Within r2SCAN+rVV10 with HSE06 band edges, the V(S) defect in PtP2S6 (space group C2, monoclinic) (site 4c at 0.24 0.84 0.24) (remark: further charges may be stable) is found to have a unpaired electrons (charge +1) of 1, a unpaired electrons (charge 0) of 0.00 and a unpaired electrons (charge -1) of 1. ZrNbO4(100) surface (space group C2/m, monoclinic) (outermost layer O, subsurface Nb, O and O) was studied in r²SCAN, where its calculated gap at face equals 0.00 eV. Li on Ga's site next to interstitial H in wurtzite GaN (space group P63mc) was studied in r²SCAN, where its transition level above valence band (0/-1) equals 0.21 eV. CaPd2As2 (space group I4/mmm) was studied in r²SCAN, where its energy of formation equals -0.80 eV per atom. CuAu2F8(011) surface (space group P21/c, monoclinic) (outermost layer F, subsurface F, Au and F, from the bulk band edges) was studied in r²SCAN, where its electron affinity equals 7.35 eV. In2S3(010) surface (space group Cc, monoclinic) (outermost layer InS2, subsurface InS, from the bulk band edges) was studied in r2SCAN+rVV10, where its ionization potential equals 6.02 eV. Within r2SCAN+rVV10, Ba6AsP2 (space group C2/m, monoclinic) is found to have an exfoliation energy of 37.0 meV/Å², an exfoliation energy of 235 meV/atom, a layer states at Fermi level of 0.76 per eV per atom, a layer work function of 2.89 eV and a layer net moment of 2.72 μB per formula unit. N on O's site in Ba2Zr7O16 (space group R-3) (site 18f at 0.01 0.29 0.14) was studied in r2SCAN with HSE06 band edges (remark: further charges may be stable), where its transition level above valence band (+3/+2) equals 1.01 eV, its transition level below conduction band (+3/+2) equals 4.41 eV, its transition level above valence band (+2/-1) equals 1.95 eV and its transition level below conduction band (+2/-1) equals 3.47 eV. Within r²SCAN, Ga3BN4 (space group Cm) is found to have an energy of formation of -0.56 eV per atom. A statistically disordered mixed crystal of ZrTe0.75S2.25 (space group P21/m, monoclinic) was studied in r2SCAN+rVV10, where its energy of formation equals -1.24 eV per atom. Within r²SCAN, the (10-10) surface of TbIrIn (space group P-62m) (ending in Tb over Ir) is found to have a work function of 3.21 eV. Within r²SCAN, Sr3Lu2O6(103) surface (space group I4/mmm, tetragonal) (outermost layer Sr, subsurface 2 O, from the bulk band edges) is found to have an ionization potential of 3.25 eV. NbMnP(001) surface (space group Pnma, orthorhombic) (outermost layer Mn, subsurface P) was studied in r²SCAN, where its moment within spheres of topmost atoms (Mn) equals 3.96 μB. The (103) surface of Ba3In2O6 (space group I4/mmm) (ending in Ba over 2 O, from the bulk band edges) was studied in r²SCAN, where its electron affinity equals 2.01 eV. Within r²SCAN, V2Se(201) surface (space group C2/m, monoclinic) (outermost layer Se, subsurface V and V) is found to have a tensile surface stress averaged over directions of -0.2 N/m. Within RPA+ on HSE06's orbitals, N(i) migration in zinc-blende ZnTe (charge state -1) (remark: The final single points moved r2SCAN's barrier by +0.13 eV, so it depends on the k-points, or on which electronic state a run finds; this method missed its lab check) is found to have a migration barrier (in all three dimensions) of 0.81 eV. ordered Cd0.5Zn0.5Se(102) surface (space group I-42d, tetragonal) (outermost layer Se, subsurface Cd2Zn2Se2, from the bulk band edges) was studied in HSE, where its ionization potential equals 6.28 eV. Within r²SCAN, Ba2CoAuN(100) surface (space group P4/mmm, tetragonal) (outermost layer half a plane of BaAu, subsurface BaCoN) is found to have a moment within spheres of topmost atoms (Co) of 1.42 μB. Ba2SiTe4(001) surface (space group P21/m, monoclinic) (outermost layer Ba, subsurface Te, from the bulk band edges) was studied in HSE, where its electron affinity equals 2.41 eV. Within HSE, the (001) surface of SrLaBi2S6 (space group P21/c) (ending in Bi (out of BiS) over S, S (out of BiS) and Sr, from the bulk band edges) is found to have an ionization potential of 4.25 eV. K on Ba's site in Ba2NdSbO6 (space group R-3) (in the growth that favours it most) was studied in r2SCAN with HSE06 band edges, where its formation energy with Fermi level at valence band top (charge +1) equals 1.01 eV, its formation energy with Fermi level at valence band top (charge 0) equals 1.22 eV and its formation energy with Fermi level at valence band top (charge -1) equals 2.02 eV. Within r²SCAN, BaCu2As2(001) surface (space group I4/mmm, tetragonal) (outermost layer half a plane of Ba, subsurface As) is found to have a work function of 1.69 eV. Within r²SCAN, TaVMn (space group Cmcm, orthorhombic) is found to have a nearest neighbours (V–Mn) of 2.52 Å and a nearest neighbours (Ta–Mn) of 2.60 Å. The (Zr(Hf)–Sn(Hf)) defect complex in m-HfO2 was studied in PBE0, where its transition level above valence band (0/-2) equals 4.91 eV.